{"compound": "Si2TiZr", "space_group": "Pmc2_1", "system": "hafnium substitutional on zirconium (Hf_Zr), dopant: Hf, 12.5%", "method": "optB88-vdW", "density of states within about 0.4 eV of the Fermi energy [states/eV per atom]": 0.386}